We ran DFT (r2SCAN) on H_O in low-density a-InGaZnO$_4$ (4.75 g/cm³) (total charge 0, r(Ga–H) = 1.56 Å, r(H···O) = 2.70 Å to the nearest O) (remark: a learned potential made the glass) and found that its net atomic charge of H from Bader analysis is -0.39 e.